Computed values

crystal & space group & theory & D(E) averaged from about 0.2 eV below to about 0.2 eV above E_F [states/eV per atom] \\
\hline
β-zirconium monosilicide & Cmcm, no. 63 & HISS & 0.204 \\
CuCaSb & P6_3/mmc, no. 194 & AM05 & 0.097 \\